Computed values

Calculations on the Ba2HfNbO6(110) surface in Fm-3m, cubic with GGA-PBEsol yield a specific surface energy of 1.42 J/m^2.